Simulation summary

Calculations on a Se-on-As substitution next to an O-on-As substitution in GaAs (charge +1, spin 1/2, about Cs symmetry, nucleus: Se with 4 Ga at 2.54 to 2.58 Å, part of the defect, 2.58 Å from the atom with the most spin) with hybrid DFT (HSE06) (remark: this charge is never the stable one; the isotropic part lacks core polarization; in a test radical the isotropic part was over 25% off the all-electron value) yield a Fermi contact hyperfine parameter a of ⁷⁷Se of 108 MHz and a ⁷⁷Se dipolar hyperfine constant T (A∥ = A_iso + 2T) of 21.9 MHz.
With rev-vdW-DF2//r²SCAN+rVV10, we obtain for the etch step (*O)2Si(OH)2 + HF(g) → (*O)2SiF(OH) + H2O(g) (HF replacing OH) on a-SiO2, surface OH number density = 4.1 per nm² (initial Si site coordination: 4 O at 1.60/1.63/1.64/1.64 Å, A_cell = 1.45 nm²) (remark: r2SCAN+rVV10 missed its lab check on barriers; one patch of a glass that a learned potential made; one site of one small amorphous model; the surface is metastable, as it has a lower form) a reaction barrier with respect to the adsorbed reactant of 0.99 eV.